Calculated properties

Si vacancy defect near the (111) Si/SiO2 interface, depth 0.7 Å in Si (interface 2), 1 O + 3 Si coordination by TASK (remark: one site in one model; one charge is only metastable; the same calculation in HSE06 missed its lab check) => thermodynamic transition level ε(-1/-2) relative to the Si valence band maximum 1.22 eV